Computed values

1. siloxane-terminated α-quartz SiO2(0001) surface, Cl atom (in Cl3Hf; bonded to Hf; Cl-Hf 2.37 Å) of the adsorbed product of the step HfCl4 → HfCl3* + Cl*, adsorbed at a surface density of 0.70 × 10¹⁴ per cm²: r2SCAN+rVV10 (remark: the product may have lower forms) height above the adsorbate-free surface's top heavy atom 2.7 Å
2. a-Al2O3 functionalized with OH at 7.2 groups/nm², C atom (bonded to N and 3 C; C-N 1.44 Å, C-C 1.53 to 1.54 Å) of intact adsorbed Mo(NtBu)2(NMe2)2, adsorbed at a surface density of 0.45 × 10¹⁴ per cm²: r2SCAN+rVV10 (remark: one small patch, and a learned potential made the glass; the surface is metastable, as it has a lower form; at best metastable, as a reacted form is lower; a bond of the surface opens) height above the adsorbate-free surface's top heavy atom 3.8 Å
3. Cl/Si(100)-(2×1) (1 ML, one Cl per dimer atom), O atom (in C4H12O4Ti; bonded to C and Ti; O-C 1.40 Å, O-Ti 1.77 Å) of reacted Ti(OMe)4 (turned into C4H12ClO4Ti (with Cl from the slab, on Si)), adsorbed at a surface density of 0.85 × 10¹⁴ per cm²: r2SCAN+rVV10 (remark: other products may be lower) height above the adsorbate-free surface's top heavy atom 2.2 Å
4. bare Cu(100), F atom (bonded to 2 Cu of the surface; F-surface Cu 2.05 to 2.10 Å; one of 2 alike) of reacted SF6 (split into F3S (with no bond to the surface) and 3 × F (on Cu)), coverage 0.99 per nm²: r2SCAN+rVV10 (remark: other products may be lower) height above the adsorbate-free surface's top heavy atom 1.6 Å
5. clean NiSi(010) slab (Miller indices referred to the Pnma cell with b shortest), F atom (bonded to Ta; F-Ta 1.84 Å) of intact adsorbed TaF5, adsorbed at a surface density of 0.89 × 10¹⁴ per cm²: r2SCAN+rVV10 (remark: the thin slab distorts; the surface is metastable, as it has a lower form; partly dissociated, with a bond stretched by over 18%; at best metastable, as a reacted form is lower) height above the adsorbate-free surface's top heavy atom 3.1 Å